DFT results

| crystal | space group | case | method | remark | compression modulus [GPa] |
|---|---|---|---|---|---|
| Fe7Pt | Pmmm | - | r2SCAN | - | 191 |
| Au8MgZn2 | C2/m | on the lattice of Au8Zn2Ga | r2SCAN | - | 112 |
| SrNi2In2 | C2/m | - | HSE06 | - | 58 |
| Na2TiF6 | P-31m | - | PBEsol | - | 46 |
| Ag7In | Fmmm | - | PET-OMAD-S (machine-learned potential) | - | 106 |
| ordered AuAl0.5In0.5O2 | R-3m | on the lattice of Au2AlGaO4 | PET-OMat-S (machine-learned potential) | - | 208 |
| Ge7C | P-43m | - | PBEsol | - | 83 |
| BiLi3O4 | I-43m | on the lattice of Li3NbO4 | HSE06 | - | 135 |
| MgMoO4 | I41/a | - | PBEsol | - | 104 |
| ordered Be3Cd0.5Hg0.5Te4 | F-43m | - | PBEsol | - | 55 |
| Ni5AuIn2 | I4/mmm | on the lattice of CoNi5In2 | HSE06 | doubtful: it relaxed to a cell whose proportions differ from the given one's by over 8% | 163 |
| Br5ClCs2Hf | I4mm | - | PET-OMat-S (machine-learned potential) | - | 7 |
| Co2Fe5Ni | I4/mmm | - | EAM (force field) | - | 170 |
| N6S2TeZr6 | P-31m | - | HSE06 | - | 161 |
| Cu2Y2Zn | P4/mbm | - | PBEsol | - | 78 |
| INiO3Sr2 | P4/nmm | - | PBEsol | - | 37 |
| GaAl2Bi3 | P3m1 | - | r2SCAN | - | 44 |
| CdLaPS | R-3m | - | PBEsol | - | 66 |
| AlGaInSe3 | Cm | - | PET-OMat-S+D3(BJ) (machine-learned potential) | - | 25 |
| B2GaGeHf4 | P-6m2 | on the lattice of Hf4GaGeC2 | r2SCAN | - | 167 |
| GaGeP | P3m1 | - | PET-OMat-S (machine-learned potential) | - | 67 |
| BaCuGa2 | Cmcm | - | HSE06 | - | 47 |
| CrHf2 | C2/m | - | PBEsol | - | 138 |
| Pb3S2Se | C2/c | - | PBEsol | - | 58 |
| SrPd2GaAl | I-4m2 | - | PET-OMat-S (machine-learned potential) | - | 70 |
| Fe2NbNi5 | I4/mmm | - | PBEsol | - | 217 |
| TiRuO3 | R-3m | - | PET-OMat-S (machine-learned potential) | - | 172 |
| LaNiSn | P63/mmc | - | PET-OMat-S (machine-learned potential) | - | 64 |
| Bi2CaTl2 | P63/mmc | - | HSE06 | - | 29 |
| AgAl4Co2Ni | Pmm2 | on the lattice of Co2NiCuAl4 | PBEsol | - | 216 |
| bismuth antimonide (BiSb) | R3m | - | vdW-DF-C09 | - | 40 |
| Sc2ZrIn | P4/mmm | - | PET-OMat-S (machine-learned potential) | - | 67 |